{"compound": "alpha-alumina", "system": "Sc(Al), spin magnetic moments of 0 and 1 μB in charge states 0 and -1, respectively", "method": "hybrid DFT (HSE06)", "remark": "from an extrapolated curve; such values missed their lab check", "structural relaxation energy of the q = -1 state from the atomic positions of the q = 0 state [eV]": 1.09, "Huang–Rhys factor on the q = -1 potential energy surface, starting from the q = 0 structure": 13}